Computed values

## Ti2Ga in P63/mmc, Zn_Ga defect, substitution level 1/12
DFT (PBE) results
a: 4.526 Å
lattice parameter c: 5.469 Å
average of the 11 shortest interatomic distances from the doping site: 2.822 Å
ΔV/V (per-atom volumes): -0.004 %

## TaInSe2 in P-6m2
DFT (PBE) results
mean density of states in a window of roughly ±0.4 eV centred on EF: 0.441 states/eV per atom

## MoSSe in P-3m1, freestanding sheet, number of layers: 4
DFT (LDA) results
VBM depth below vacuum: 4.7 eV

## Ti3Ir3GeSi2 in P3, neutral V_Si defect (next to 6 Ir and 3 Ti), 27-atom cell, chemical potentials of the pure elements
PET-OMat-S (machine-learned potential) results
defect formation enthalpy ΔHf: 1.7 eV

## Ge3STe2 in Cm, (010) surface plane, 4.0 Å thick film
HSE06@PBE results
theoretical electronic band gap: 1.2 eV

## ordered GaSe0.5S0.5, neutral S_Se defect in a sheet, supercell size: 32 atoms
DFT (PBE) results
VBM depth below vacuum: 6.1 eV

## titanium monosilicide in Cmmm, (010) surface plane, 12.4 Å thick film
PET-OMAD-S (machine-learned potential) results
surface energy σ: 1.3 J/m²

## Si5C3 in P-43m, In_Si defect (next to 4 Si), substitution level 1/20
DFT (PBE) results
remark: doubtful: the moment doesn't fit the electron count, so bands are partly filled on this k-mesh
total magnetic moment per cell: 0.852 μ_B
maximum site-projected spin moment: 0.132 μ_B

## Ta2Nb4HgSn in Pm
DFT (PBE) results
volume per atom: 19 Å^3/atom

## Sc3AlInN5 in P2/m
DFT (PBEsol) results
volume per atom: 11 Å^3/atom

## ordered GaTe0.25Se0.75 in P3m1, neutral V_Se defect (site 2 of 3), supercell size: 32 atoms
HSE06@PBE results
theoretical energy gap between occupied and unoccupied states: 0.554 eV

## TaNbC in P3m1, neutral Ta_i defect, supercell size: 27 atoms
DFT (r2SCAN) results
max. displacement of host atoms: 2.098 Å

## ordered Si0.5Ge0.5 in Imm2
DFT (PBE) results
volume per atom: 23 Å^3/atom

## MgZnO2 in R-3m, neutral Zn vacancy, under -3% of biaxial strain in the (0001) plane ({111} on the underlying cubic axes), 28-atom cell, from the pure elements
SevenNet-l3i5 (machine-learned potential) results
defect formation enthalpy ΔHf: 3.8 eV

## Ga4PAs3 in Amm2, neutral P interstitial, 32-atom cell, from the pure elements
DFT (PBEsol) results
defect formation enthalpy ΔHf: 3.0 eV

## ordered CdS0.5Se0.5 in Cm
DFT (r2SCAN) results
mean interatomic distance between sulfur and its 4 nearest neighbouring atoms: 2.564 Å

## Fe3Co2Ni in P4/mmm, (110) surface plane, 8.1 Å thick film
DFT (PBEsol) results
remark: doubtful
DOS spin polarization near EF: -62.03 %

## LaRhSi3 in I4mm, (100) surface plane, 10.6 Å thick film
SevenNet-0 (machine-learned potential) results
surface energy σ: 0.9 J/m²

## ScAuGe in F-43m, (110) surface, 8.9 Å film
DFT (r2SCAN) results
vacuum work function: 4.1 eV

## 3C-silicon carbide, (110) surface plane, 7.8-Å-thick slab passivated with hydrogen
GLLB-SC results
theoretical electronic band gap: 3.5 eV
expt.: bulk SiC (3C, F-43m): band gap 2.36 eV (298 K)

## Ga2Al3PAs4 in I-4m2
PET-MAD-S 1.6 (machine-learned potential) results
lowest ω_opt(Γ) (< 0 if imaginary): 63.63 cm-1

## orthorhombic barium disilicide, neutral Si_i defect, Ba-rich limit, 24-atom supercell
DFT (PBEsol) results
remark: doubtful: it includes the strain energy of another functional's geometry
defect formation enthalpy ΔHf: 2.0 eV

## Ba2PtH6 in Cmce, (110) surface plane, 8.2 Å thick film
hybrid DFT (HSE06) results
E_vac − E_CBM: 1.4 eV

## ordered Cs0.5Rb0.5O in Imm2, (100) surface plane, 4.2 Å thick film
DFT (PBE) results
remark: doubtful: it includes the strain energy of another functional's geometry
surface energy σ: 0.3 J/m²

## BaAl4 in I4/mmm, (100) surface plane, 11.3 Å thick film
DFT (PBE) results
vacuum work function: 3.5 eV

## cesium tetrabromoaluminate in Pnma, (100) surface plane, 12.6 Å thick film
hybrid DFT (HSE06) results
E_vac − E_CBM: 2.1 eV

## Hf3ZrSe7Te in Cm, freestanding sheet, 1L
DFT (LDA) results
remark: doubtful
vacuum work function: 5.3 eV

## trigonal tellurium, (0001) surface plane, 9.9 Å thick film
DFT (PBEsol) results
average nearest-neighbor distance: 2.799 Å
separation of the film's two opposite outermost atomic planes: 7.232 Å
minimum nearest-neighbour distance: 2.726 Å

## ScGaGeSiO7 in P1
hybrid DFT (HSE06) results
remark: doubtful: it includes the strain energy of another functional's geometry
energy relative to the composition-weighted average of Sc2GeSiO7 and Ga2GeSiO7 in their Cm forms: 6.766 meV per atom

## Ga6BiPO14 in R3m
SevenNet-0 (machine-learned potential) results
volume per atom: 12 Å^3/atom

## beta-cesium chromium trichloride, (100) surface plane, 6.2 Å thick film
PBEsol+U results
remark: not the ground state
maximum site-projected spin moment: 3.755 μ_B

## CaGa2 in P63/mmc, (11-20) surface plane, 4.5 Å thick film
DFT (r2SCAN) results
remark: doubtful: it includes the strain energy of another functional's geometry
surface energy σ: 1.1 J/m²